First-principles data

## Ba2LaRuO6 (R-3, rhombohedral), neutral Co interstitial (Co(i)), 30-atom cell, chemical potentials of the pure elements
DFT-HSE06 results
remark: not the ground state; doubtful: it includes the strain energy of another functional's geometry
formation energy: 1.63 eV

## MgRh4Ge6 (I-42m), neutral N interstitial, 33-atom cell, from the pure elements
DFT-PBEsol results
formation energy: 1.50 eV

## Ba3ZrCr2O9 (P-3m1, trigonal), neutral O vacancy (VO) (next to 2 Cr), 30-atom cell, chemical potentials of the pure elements
DFT-HSE06 results
remark: doubtful: it includes the strain energy of another functional's geometry
formation energy: 1.57 eV

## YCuAs2 (C2/m, monoclinic), neutral antisite Cu on the Y sublattice (CuY), 32-atom cell, chemical potentials of the pure elements
DFT-HSE06 results
remark: doubtful: it includes the strain energy of another functional's geometry
formation energy: 5.02 eV

## In2GaAlN4 (P-42m, tetragonal), neutral antisite Al on the Ga sublattice (AlGa), 32-atom cell, chemical potentials of the pure elements
DFT (LDA) results
remark: doubtful: it includes the strain energy of another functional's geometry
formation energy: -1.76 eV

## Ga7P2As5 (I-4m2, tetragonal), neutral As vacancy (VAs) (site 2 of 3), 28-atom cell, chemical potentials of the pure elements
DFT-HSE06 results
remark: doubtful: it includes the strain energy of another functional's geometry
formation energy: 3.34 eV

## CdGa2O4 (P-42m, tetragonal), neutral Cd vacancy (VCd), 28-atom cell, chemical potentials of the pure elements
WC results
remark: doubtful: it includes the strain energy of another functional's geometry
formation energy: 5.17 eV

## Sc3Fe4Ge2Si2 (Immm), neutral Sc vacancy (6-fold site), 33-atom cell, from the pure elements
DFT-HSE06 results
remark: not the ground state; doubtful: it includes the strain energy of another functional's geometry
formation energy: 3.85 eV

## PdAu9Ag2 (P4/mmm, tetragonal), neutral Ag vacancy (VAg), 24-atom cell, chemical potentials of the pure elements
DFT-PBEsol results
formation energy: 0.81 eV

## La5Sb3Br (P6_3/mcm, hexagonal), neutral antisite Br on the Sb sublattice (BrSb), 36-atom cell, chemical potentials of the pure elements
DFT-HSE06 results
remark: doubtful: it includes the strain energy of another functional's geometry
formation energy: 0.84 eV

## Ca2GaAl2 (C2/m, monoclinic), neutral Ca vacancy (VCa) (15-fold site), 30-atom cell, chemical potentials of the pure elements
DFT-r2SCAN results
formation energy: 2.53 eV

## V4W5 (I4/mmm, tetragonal), neutral antisite W on the vanadium sublattice (W(V)), W-rich environment, 27 atoms per supercell
PET-OMat-S (machine-learned potential) results
formation energy: -0.19 eV

## TaNbSi2P2 (P4mm, tetragonal), neutral Ta vacancy (VTa), 24-atom cell, chemical potentials of the pure elements
DFT-r2SCAN results
formation energy: 4.44 eV

## LaPtNiAl (R3m, rhombohedral), neutral antisite Ni on the Al sublattice (NiAl), 32-atom cell, chemical potentials of the pure elements
DFT-r2SCAN results
formation energy: 1.16 eV

## AuNiBi2 (P-3m1, trigonal), neutral antisite Au on the Ni sublattice (AuNi), 36-atom cell, chemical potentials of the pure elements
DFT (LDA) results
remark: doubtful: it includes the strain energy of another functional's geometry
formation energy: -0.21 eV

## In3Se4, neutral Se vacancy (VSe) (6-fold site) in a sheet, In-rich environment, 28 atoms per supercell
rev-vdW-DF2 results
remark: doubtful: it includes the strain energy of another functional's geometry
formation energy: 1.06 eV